According to transition-state theory on r²SCAN+rVV10 (no better than guessing on published processes), the initial uptake of bis(ethylcyclopentadienyl)ruthenium after the inhibitor acetylacetone (enol) (100 Pa; a layer with a one-molecule gap in each cell wherever it stays) on bare W(110) vs. methylated amorphous SiO2 standing in for SiOCH, σ(Si-CH3) = 2.8 nm⁻², σ(OH) = 1.4 nm⁻² (10 Pa precursor partial pressure) (remark: this method missed its lab check on sticking probabilities; first steps on ideal surfaces, not a film's selectivity; one patch of a glass that a learned potential made; the limits are for a further step that takes 1 s or no time; the slab may have a lower form; this approach missed its lab check on selectivity; uptake on SiOCH may be too high; uptake on W(110) may be too high) has a lower limit of log10 of the uptake rate on W(110) over that on SiOCH (150 °C) of 18.8 and a upper limit of log10 of the uptake rate on W(110) over that on SiOCH (150 °C) of 22.8.